Crystal & Symmetry & Case & Theory & Calculated smallest direct gap [eV] \\
\hline
PbZrO2Se & P4mm & +2% biaxial strain in the (100) plane & PBE0@PBE & 3.820 \\
BaLa2O6Ti & #155 & under 8 GPa pressure & r2SCAN & 2.542 \\